[r2SCAN meta-GGA] lanthanum interstitial in amorphous Ta40W35Si25, relaxation started from the biggest holes in the network, averaged over sites (remark: a learned potential made the glass): La Bader charge at the local minimum = 0.86 e, La Bader volume at the local minimum = 19.6 Å3, La magnetic moment at the energy minimum = 0 μ_B, d_NN of La at its relaxed site = 2.74 Å
[r2SCAN meta-GGA] lanthanum interstitial in amorphous MgSiO3, defect charge +3, ensemble average over cells (remark: a learned potential made the glass): Bader net charge q_B of La at the top of the migration barrier = 2.20 e, total spin moment at the transition state (TS) of the hop = 0.0 μ_B, first-neighbor distance of La at the saddle point for migration = 2.25 Å, strain energy of the amorphous host at the migration saddle point = 6.25 eV
[r2SCAN meta-GGA] AlSc (Pm-3m), vacancy-assisted lanthanum migration, Sc-site substitutional–vacancy pair, vacancy also on the Sc site: QTAIM (Bader) net atomic charge of La at the saddle point = 0.76 e, local magnetic moment on La in the transition state = 0 μ_B, relaxation volume ΔV_rel at the transition state = 16.1 Å3, closest La-Al contact in the saddle-point configuration = 3.01 Å, closest La-Sc contact in the saddle-point configuration = 3.24 Å
[r2SCAN meta-GGA] lanthanum interstitial in amorphous Ni50Zr50, relaxation started from the biggest holes in the network, averaged over sites (remark: a learned potential made the glass): La Bader charge at the local minimum = 0.75 e, La Bader volume at the local minimum = 21.8 Å3, La magnetic moment at the energy minimum = 0 μ_B, d_NN of La at its relaxed site = 2.65 Å
[r2SCAN meta-GGA] La on Ta's site in amorphous Ta75Si25, mean over sites (remark: a learned potential made the glass): Bader charge of La = 0.47 e, La Bader volume = 19.7 Å3, atomic magnetic moment of La = 0 μ_B, d_NN of La = 2.64 Å
[r2SCAN meta-GGA] an extra La atom in amorphous Ru50Zr50, relaxed from the largest voids, mean over sites (remark: a learned potential made the glass): La Bader charge at the local minimum = 0.85 e, La Bader volume at the local minimum = 21.0 Å3, La magnetic moment at the energy minimum = 0 μ_B, d_NN of La at its relaxed site = 2.65 Å
[r2SCAN meta-GGA] hexagonal La2O3 (P-3m1), lanthanum-site zirconium paired with an oxygen vacancy (ZrLa–VO), charge state +3, at the O site coordinated by 4 La at 2.37–2.45 Å: La Bader charge (mean of 3 atoms, 4.7 Å from defect centre) = 2.11 e
[r2SCAN meta-GGA] Ta (Im-3m), La migration by the vacancy mechanism, on Ta's site, paired with a vacancy of Ta: QTAIM (Bader) net atomic charge of La at the saddle point = 0.37 e, local magnetic moment on La in the transition state = 0 μ_B, relaxation volume ΔV_rel at the transition state = 1.8 Å3, closest La-Ta contact in the saddle-point configuration = 2.86 Å